compound  case  method  remark  stable charge across the gap of amorphous InGaZnO4 [e]
O vacancy with added H and OH near the interface of amorphous SiO2 on amorphous InGaZnO4 (model 2)  1.7 Å from interface 1 on the amorphous SiO₂ side  HISS  one site in one model; shallow levels aren't counted; a lower structure may be missing  0.00
substitutional tin (Sn_Ga) near the interface in an amorphous Al₂O₃-on-InGaZnO₄ stack, both layers amorphous  2.5 Å from interface 1 on the amorphous InGaZnO₄ side  r2SCAN  one site in one model; shallow levels aren't counted  1
O vacancy in the vicinity of the a-InGaZnO₄/a-HfO₂ interface  1.8 Å deep in the a-HfO₂ layer measured from interface 2, bonded to 3 Hf  TASK  one site in one model; shallow levels aren't counted; the defect moves or rebonds away from this site; a lower structure may be missing  2